Simulation summary

* HfO$_{2}$ (polar orthorhombic, Pca2_1) co-doped with Y on 6.25% and Gd on 6.25% of cation sites, with charge-compensating vacancies on 3.12% of the O sublattice, zero stress, one Hf$_{28}$Y$_{2}$Gd$_{2}$O$_{62}$ special quasirandom structure (SQS): DFT (r2SCAN) (remark: not checked against measurements) average ion-clamped dielectric constant ε$_{∞}$ 4.58
* lanthanum–aluminum co-doped tetragonal ZrO$_{2}$ (P42/nmc), on 6.25% and 6.25% of cation sites respectively, with 3.12% of O sites vacant as compensation, zero stress, one Zr$_{28}$La$_{2}$Al$_{2}$O$_{62}$ special quasirandom structure (SQS): DFT (LDA) (remark: not checked against measurements; the tetragonal cell is distorted, and is tetragonal only on average) average ion-clamped dielectric constant ε$_{∞}$ 5.36
* P21/c-phase HfO$_{2}$ doped with tungsten (6.25% of cation sites), charge-balanced by cation vacancies (3.12% of cation sites), zero stress, one Hf$_{29}$W$_{2}$O$_{64}$ special quasirandom structure (SQS): DFT (LDA) (remark: not checked against measurements) average ion-clamped dielectric constant ε$_{∞}$ 5.13
* tetragonal (P42/nmc) Hf$_{0.5}$Zr$_{0.5}$O$_{2}$:Lu with Lu at a cation-site fraction of 6.25% and compensating V_O at an O-site fraction of 1.56%, zero stress, one Hf$_{15}$Zr$_{15}$Lu$_{2}$O$_{63}$ special quasirandom structure (SQS): DFT (PBEsol) (remark: not checked against measurements) average ion-clamped dielectric constant ε$_{∞}$ 5.32